TaN2F4 (P-1) | MVS | density of states within about 0.2 eV of the Fermi level 0.696 states/eV per atom
MgCdPt₂In₂ (P-4m2, #115) | DFT (r2SCAN) | density of states within about 0.2 eV of the Fermi level 0.395 states/eV per atom
ZrSi₂CGe₂ (Imm2, #44), -1.5% biaxial strain in the (100) plane | v2-sregTM | density of states within about 0.2 eV of the Fermi level 0.314 states/eV per atom
Ta₄WRu (P4/mmm, #123) | OFR2 | density of states within about 0.2 eV of the Fermi level 0.510 states/eV per atom
MgHfZn (I4mm, #107) | DFT (LDA) | density of states within about 0.2 eV of the Fermi level 0.591 states/eV per atom | mean Fermi velocity 4.566 10⁵ m/s
Sr₂ZnAgP₂ (P-6m2, #187) | DFT (LDA) | density of states within about 0.2 eV of the Fermi level 0.567 states/eV per atom
Sr₂IrNi (R3m, #160) | DFT (LDA) | density of states within about 0.2 eV of the Fermi level 1.313 states/eV per atom | mean Fermi velocity 2.066 10⁵ m/s
CoPdSi (F-43m, #216) | PBEsol+SOC | density of states within about 0.2 eV of the Fermi level 0.641 states/eV per atom
NiSn₂ (R-3m, #166), on the lattice of AuSn2 | DFT (LDA) | density of states within about 0.2 eV of the Fermi level 0.523 states/eV per atom
V₅Fe (P4/mmm, #123), on the lattice of Ta5Fe | DFT-PBEsol (remark: doubtful) | density of states within about 0.2 eV of the Fermi level 1.413 states/eV per atom | spin polarisation near the Fermi level -6.75 % | largest spin moment on one atom 2.257 μB
TiIrRhPb (I-4m2) | PBEsol+SOC | density of states within about 0.2 eV of the Fermi level 0.525 states/eV per atom | mean Fermi velocity 2.374 10⁵ m/s
Ba2FeAuN (P4/mmm) | hybrid DFT (HSE06) | density of states within about 0.2 eV of the Fermi level 0.409 states/eV per atom | spin polarisation near the Fermi level -25.21 % | shear modulus (Hill average) 26.95 GPa | Young's modulus (Hill average) 68.76 GPa | elastic constant C11 87.45 GPa | elastic constant C12 26.35 GPa
TiZrTaSe₆ (P3m1, #156), +0.75% biaxial strain in the (0001) plane | rVV10 | density of states within about 0.2 eV of the Fermi level 0.435 states/eV per atom | energy relative to the unstrained cell 1.062 meV/atom | mean in-plane stress, positive in tension 0.886 GPa
YTiHfIr₂ (I-4m2, #119) | HSE12 | density of states within about 0.2 eV of the Fermi level 0.679 states/eV per atom
Pt₃SeS₃Te₂ (P3m1, #156), -2.4% biaxial strain in the (0001) plane | optB88-vdW | density of states within about 0.2 eV of the Fermi level 0.287 states/eV per atom
Ni3Sn-type Ni₃In, -0.8% uniaxial strain along [1-100] | DFT (LDA) | density of states within about 0.2 eV of the Fermi level 1.136 states/eV per atom | spin polarisation near the Fermi level -40.29 % | largest spin moment on one atom 0.169 μB
CaZn2P (Cm), on the lattice of CaAu2P | DFT-PBEsol | density of states within about 0.2 eV of the Fermi level 0.400 states/eV per atom | mean Fermi velocity 5.219 10⁵ m/s | Drude plasma energy (mean over directions) 3.979 eV | resistivity times mean free path, ρλ (mean over directions) 18.52 10⁻¹⁶ Ω m²
CdRu₂Al₃ (P4/mmm, #123) | DFT (LDA) | density of states within about 0.2 eV of the Fermi level 0.266 states/eV per atom
In₂Al₂N₃Sb (Pm, #6) | r²SCAN-L | density of states within about 0.2 eV of the Fermi level 0.136 states/eV per atom
HfNbSn (I4mm) | hybrid DFT (HSE06) | density of states within about 0.2 eV of the Fermi level 0.826 states/eV per atom | mean Fermi velocity 2.818 10⁵ m/s
Cu₂AuIn₂ (P3m1, #156), on the lattice of Ni2AuIn2 | DFT (r2SCAN) | density of states within about 0.2 eV of the Fermi level 0.235 states/eV per atom | Drude plasma energy (mean over directions) 7.042 eV | Drude plasma energy (in the basal plane) 7.525 eV | Drude plasma energy (along c) 5.957 eV | resistivity times mean free path, ρλ (mean over directions) 11.98 10⁻¹⁶ Ω m² | resistivity times mean free path, ρλ (in the basal plane) 10.85 10⁻¹⁶ Ω m²
WMo8 (I4/mmm) | vdW-DF-cx | density of states within about 0.2 eV of the Fermi level 0.618 states/eV per atom
Cu (Fm-3m), +2% uniaxial strain along [001], other dimensions held | DFT-PBEsol | density of states within about 0.2 eV of the Fermi level 0.302 states/eV per atom | mean Fermi velocity 10.80 10⁵ m/s | Drude plasma energy (mean over directions) 9.006 eV | Drude plasma energy (in the basal plane) 9.002 eV | Drude plasma energy (along c) 9.014 eV | resistivity times mean free path, ρλ (mean over directions) 6.596 10⁻¹⁶ Ω m²; vs expt.: unstrained Cu (Fm-3m): plasma energy 8.9 eV, plasma energy 8.76 eV (Drude fit to optical data), plasma energy 9.3 eV (bulk)
1T-NbTe2 (P-3m1), at 1 GPa | LDA (VWN) | density of states within about 0.2 eV of the Fermi level 0.681 states/eV per atom | mean Fermi velocity 4.313 10⁵ m/s